With DFT (LDA), we obtain for the (11-20) surface plane of trigonal SnGe2S3 (P3m1, No. 156) (5.8 Å slab) an ionisation energy of 4.90 eV. With DFT-PBE, we obtain for the (11-20) surface of In3Ga2P2As3 (R3m) (6.3 Å film) a γ_surf of 0.52 J m-2. With DFT-PBEsol, we obtain for Bi_{Sb} in hexagonal NiHf6Sb2 (P-62m, No. 189) (dopant: Bi, 16.7%) an electronic DOS in a window of about ±0.4 eV centered on the Fermi energy of 0.624 states/eV per atom. With WC, we obtain for RhO2 (P42/mnm) an electronic DOS in a window of about ±0.4 eV centered on the Fermi energy of 0.591 states/eV per atom.